r2SCAN gives tetragonal OsNaCsO4 (I-4) a field gradient Vzz (Cs) of -2.99 ×10²¹ V/m², a field gradient's asymmetry (Cs) of 0.00, a quadrupole coupling size (Cs) of 0.248 MHz, a highest NQR line (Cs) of 0.053 MHz, a field gradient Vzz (Na) of -0.049 ×10²¹ V/m² and a field gradient's asymmetry (Na) of 0.00.
r2SCAN predicts that tetragonal AlTaRh2 (I4/mmm) has a permittivity at 633 nm (ε1) of 14 and a permittivity at 633 nm (ε2) of 20.
r2SCAN predicts that monoclinic Au2PdTa (P21/m) has a resistivity times mean free path along worst axis of 28.7 ×10⁻¹⁶ Ω m².
r2SCAN+U gives LiTb2FeO6 (R-3) an electron mass (in the ab plane) of 5.8 m_e and an electron mass (along c) of 2.0 m_e.
r2SCAN gives cubic InCuPdMg (F-43m) a mean Bader charge (Mg) of 1.60 e, a mean Bader charge (Pd) of -1.24 e, a mean Bader charge (Cu) of -0.52 e and a mean Bader charge (In) of 0.16 e.
r2SCAN+SOC predicts that trigonal K2FrF3 (P-3m1) has a valence spin splitting of 0.00 meV, a valence spin splitting coefficient α of 0.00 eV Å, a conduction spin splitting of 0.00 meV and a conduction spin splitting coefficient α of 0.00 eV Å.
r2SCAN+rVV10 predicts that orthorhombic PbTl2Br4 (Pbam) has an electron mass (along c) of 0.33 m_e, an electron mass (along a) of 0.69 m_e and an electron mass (along b) of 2.1 m_e.
r2SCAN+rVV10 shifted to the HSE06 gap gives SiAsS (P-1) a refractive index at 589 nm (nearly perpendicular to the ab plane) of 2.61, a refractive index at 589 nm (at 7° from b) of 2.91 and a refractive index at 589 nm (at 10° from a) of 3.07.